Crystal  Symmetry  Theory  Remark  Magnetization M [μB/atom]
CdBe₄Te₅  I4̄, #82  r2SCAN+rVV10  -  0.00
TlY(C₂O₄)₂·4H₂O  I4₁/a, #88  DFT (r2SCAN)  -  0.00
CuBe₃AlO₅  P3m1, #156  DFT (r2SCAN)  -  0.00
Y₂Pd₂O₇  Fd3̄m, #227  r2SCAN+rVV10  -  0.00
ordered Cd₀.₂₅Zn₀.₇₅O  Pmn2₁, #31  DFT (r2SCAN)  -  0.00
CsLiO  Pnma, #62  optB86b-vdW  -  0.00
W₃ReN₈  P6̄m2, #187  DFT (r2SCAN)  -  0.00
CoTa₂F₁₂·2H₂O  P1̄, #2  r2SCAN+U+rVV10  the magnetic order is undecided  0.14
BiNiPd₂Te₃  P3m1, #156  DFT (PBEsol)  -  0.00
ScNi4In  F-43m  DFT (r2SCAN)  -  0.00
Sr₂Pd₂Pt  Immm, #71  DFT (r2SCAN)  -  0.00
CaZrIr₄Al₃  P4/mmm, #123  DFT (r2SCAN)  -  0.00
CaReB₄  Pbam, #55  DFT (r2SCAN)  -  0.00
HfZr₂Ge  P4₂/n, #86  DFT (r2SCAN)  -  0.00
Mg₂RuF₆  P4₂/mnm, #136  DFT (r2SCAN)  -  0.00
IrSe2  P-3m1  DFT (r2SCAN)  -  0.00
FeSiAsP  Pnma, #62  DFT (r2SCAN)  -  0.00
GeTa2O6  C2/c  r2SCAN+rVV10  -  0.00
YZnAsO  P4/nmm, #129  hybrid DFT (HSE06)  -  0.00
Hg₅Ga₁₆Ge₃As₂₄  Pmm2, #25  DFT (r2SCAN)  -  0.00
Tc₂Ga₃Si  P4mm, #99  DFT (r2SCAN)  the magnetic order is undecided  0.10
LiMg4GaF12  I41md  DFT (r2SCAN)  -  0.00
FeB3  P21/m  DFT (r2SCAN)  -  0.00
SnV2Br6  P312  r2SCAN+rVV10  -  0.00